{"formula": "InSc2S", "sg": "#160", "case": "(11-20)-oriented surface, 3.5 Å thick film", "xc": "DFT-PBEsol", "work function Φ [eV]": 3.43}
{"formula": "Rh2AgZn3", "sg": "P4/mmm", "case": "(101) surface, 11.5 Å film", "xc": "DFT (r2SCAN)", "work function Φ [eV]": 4.06}